First-principles data

When cubic GaN(110) on a hexagonal BN(0001) substrate is calculated with r2SCAN+rVV10, the work per unit area to separate the interface into two free surfaces is 0.374 J m-2, the shortest nearest-neighbor distance across the interface is 3.21 Å and the potential step due to the interface dipole is 0.331 eV.
We ran r²SCAN on Mn3CoNi2 in P4/mmm, #123 and found that its bulk elastic modulus is 175 GPa.